DFT results

| Crystal | Symmetry | System | Theory | Result |
|---|---|---|---|---|
| Ti4SiN3 | No. 194 | (10-10) surface plane | r2SCAN | work function 3.22 eV |
| Bi2S6O21 | No. 2 | - | r²SCANh, of the electrons alone, at long wavelengths | birefringence 0.059; refractive index 1.691 |
| SrMo2O2(P2O7)2 | No. 14 | - | r2SCAN | net magnetic moment 0.00 μB per atom |
| Cd2Nb2O7 | Fd-3m | - | an optimally tuned hybrid (PBE-based, with a spin-orbit correction) | calculated excess of the least direct gap over the band gap, by the optimally tuned hybrid 0.46 eV |